| Formula | Space group | Case | Functional | Result |
|---|---|---|---|---|
| IrInO4 | P21/c | (001) surface, 13.1 Å film | PBEsol | density of states N(E) averaged over approximately E_F ± 0.2 eV 0.491 states/eV per atom |
| MnNiP | P4/nmm, #129 | - | PBEsol | density of states N(E) averaged over approximately E_F ± 0.2 eV 0.532 states/eV per atom; spin polarization near E_F -72.42 %; Voigt–Reuss–Hill shear modulus 97.15 GPa; Young's modulus (Voigt–Reuss–Hill average) 252.8 GPa; elastic stiffness coefficient c11 305.1 GPa; elastic stiffness coefficient c12 168.1 GPa |
| Sc4SiTe3 | I4/mmm | (100) surface, 11.4 Å film | GAM | density of states N(E) averaged over approximately E_F ± 0.2 eV 0.517 states/eV per atom |
| MgHf2Ni4Al | P-3m1 | - | PBEsol | density of states N(E) averaged over approximately E_F ± 0.2 eV 0.639 states/eV per atom |